DFT results

At the DFT (PBE) level, rock-salt LiCl in Fm-3m (+2.4% biaxial strain in the (110) plane, other dimensions held) shows a mean electron mass of 0.47 electron masses. At the DFT (LDA) level, a sheet of Sn3S2Te3Se (remark: doubtful) shows an electron affinity of 5.39 eV. At the DFT (PBEsol) level, cubic MnPtAgGa in F-43m shows a density of states within about 0.2 eV of the Fermi level of 0.453 states/eV per atom, a mean Fermi velocity of 6.446 10⁵ m/s, a spin polarisation near the Fermi level of -23.88 % and a largest spin moment on one atom of 3.598 μB. At the DFT (r2SCAN) level, szomolnokite (H2FeSO5) in C2/c (remark: not the ground state) shows a computed band gap of 1.13 eV. At the DFT (PBEsol) level, monoclinic ordered Sn0.25Ge0.25Si0.5O2 in Pm (+1% equibiaxial strain in (001)) shows a computed band gap of 2.16 eV. According to DFT (PBE), tetragonal TiCrN2 in P4/mmm has a density of 5.730 g/cm³, a mean distance to the nearest neighbour of 2.090 Å, a lattice constant a of 2.977 Å, a lattice constant c of 4.181 Å and a mean distance from the Cr site to its 6 nearest neighbours of 2.100 Å. At the PBE0@PBE level, a sheet of SnZnS2 (remark: doubtful) shows an electron affinity of 4.09 eV. At the DFT (PBEsol) level, rhombohedral Mg2PCl in R3m (+1.2% equibiaxial strain in (0001)) shows a computed smallest direct gap of 0.211 eV. At the PET-OMat-S (machine-learned potential) level, BaSrTi2O6 in P4/mmm (+2.4% biaxial strain in the (110) plane) shows a volume of 13.1 Å³ per atom. At the DFT (PBE) level, tetragonal ordered Mg0.125Cd0.125Zn0.75S in P-42m shows a bulk modulus of 66 GPa. According to DFT (PBEsol), orthorhombic KLaHf2O6 in Amm2 has a volume of 13.6 Å³ per atom. At the PBE+U level, tetragonal Fe6CdO8 in I4/m shows a largest spin moment on one atom of 4.170 μB. At the DFT (PBE) level, orthorhombic AgGa4 in Ccce shows a volume of 19.5 Å³ per atom. According to DFT (PBE), zinc blende CdSe has a Poisson's ratio (Hill average) of 0.348, a longitudinal speed of sound in a polycrystal of 3.485 km/s, a transverse speed of sound in a polycrystal of 1.684 km/s and an elastic Debye temperature of 180.9 K. Measurements on CdSe (P63mc) find a Poisson's ratio of 0.37, a longitudinal speed of sound of 3.63 km/s, a transverse speed of sound of 1.59 km/s and a Debye temperature of 181 K. According to DFT (PBE), Mg3Hg2ZnSe6 in P3m1 has an energy of formation of -0.79 eV per atom. According to DFT (PBEsol), In2AlBi3 in P3m1 has an energy of formation of 0.08 eV per atom.